Computed values

1. an interstitial O2 molecule in amorphous In-Ga-Zn oxide (In:Ga:Zn = 2:1:1), at a site beside a void where it rests at charge 0 as a triplet O2 molecule, with O bonded to no metal, and O bonded to Zn at 2.38 Å, In at 2.63 Å: r²SCAN (remark: a learned potential made the glass; not checked against measurements, and a related check on crystals missed; one site in one model) effective U parameter (correlation energy) -0.25 eV